mBEEF run on L12 Pt₃Ga (space group Pm3̄m, no. 221) finished: N(E) within ~0.2 eV of E_F = 0.533 states/eV per atom, average electron speed at the Fermi level = 3.782 10⁵ m/s
HSE06 run on Pd₃Ir₃GeSi₂ (space group P6̄, no. 174), keeping the Pd₃Ni₃GeSi₂ lattice finished: N(E) within ~0.2 eV of E_F = 0.430 states/eV per atom
PBEsol run on SbP3 (space group R32), on the lattice of AsP3 finished: N(E) within ~0.2 eV of E_F = 0.447 states/eV per atom, average electron speed at the Fermi level = 5.970 10⁵ m/s
HSE06 run on CaZnIn (space group I4/mmm, no. 139) finished: N(E) within ~0.2 eV of E_F = 0.383 states/eV per atom
LAK run on PdB (space group P3̄m1, no. 164) finished: N(E) within ~0.2 eV of E_F = 0.092 states/eV per atom
PBEsol run on Hf₂GeN (space group P6₃/mmc, no. 194), -1.2% equibiaxial strain in (0001) finished: N(E) within ~0.2 eV of E_F = 0.337 states/eV per atom, strain energy E_s = 2.914 meV/atom, mean biaxial stress (tension positive) = -2.802 GPa
PBEsol run on Mg₂Pd₂Zn (space group Immm, no. 71) finished: N(E) within ~0.2 eV of E_F = 0.304 states/eV per atom, G_VRH = 33.70 GPa, E_Hill = 90.21 GPa, Hill-averaged Poisson ratio = 0.339, speed of sound (longitudinal, polycrystalline) = 4.635 km s⁻¹, polycrystalline shear wave velocity = 2.290 km s⁻¹
PBEsol run on Ba2AlSi3 (space group Imm2) finished: N(E) within ~0.2 eV of E_F = 0.450 states/eV per atom, G_VRH = 33.94 GPa, E_Hill = 83.13 GPa, direction-averaged Drude plasma frequency = 3.083 eV, directionally averaged resistivity–mean free path product = 25.34 10⁻¹⁶ Ω m², Hill-averaged Poisson ratio = 0.225
BEEF-vdW run on In₂Te (space group P3̄m1, no. 164) finished: N(E) within ~0.2 eV of E_F = 0.169 states/eV per atom, average electron speed at the Fermi level = 5.654 10⁵ m/s
rev-vdW-DF2 run on Sr₂Au₃Ge (space group R3̄m, no. 166) finished: N(E) within ~0.2 eV of E_F = 0.402 states/eV per atom
TM run on L12 MnNi3 (space group Pm-3m), -1.6% biaxial strain in the (001) plane finished: N(E) within ~0.2 eV of E_F = 0.769 states/eV per atom, average electron speed at the Fermi level = 3.194 10⁵ m/s, near-E_F spin polarization = 9.98 %, maximum local spin moment = 3.264 Bohr magnetons, strain energy E_s = 5.015 meV/atom, mean biaxial stress (tension positive) = -4.546 GPa [expt.: unstrained MnNi3 (Pm-3m): ordered moment 3.18 μB (powder, for Mn, ordered, W = 0.905, neutron diffraction)]
HSE06 run on TiCu₂Al (space group P2/m, no. 10) finished: N(E) within ~0.2 eV of E_F = 0.519 states/eV per atom, average electron speed at the Fermi level = 4.157 10⁵ m/s